crystal & symmetry & method & volume per atom [Å³ per atom] \\
\hline
ZrMoSi4 & P2 & r2SCAN & 14.9 \\
S5Se5Sn3Ti2 & P3m1 & LDA & 21.8 \\
GaO8Sc3Zn2 & Cm & LDA & 11.4 \\
LuNbO4 & P-4m2 & PBEsol & 10.8 \\